At the r²SCAN level, Pt2RhIn (P4/mmm) shows a wavelength of the reflectance dip of 660 nm and a reflectivity at the dip wavelength of 59 %.
At the r²SCAN level, TiWP2 (P-3m1) shows a wavelength of the reflectance dip of 410 nm and a reflectivity at the dip wavelength of 46 %.
At the r²SCAN level, Y3Cu2Al9 (Immm) shows a wavelength of the reflectance dip of 480 nm and a reflectivity at the dip wavelength of 57 %.
According to r²SCAN, Li3SmSb2 (P-3m1) has a wavelength of the reflectance dip of 500 nm and a reflectivity at the dip wavelength of 36 %.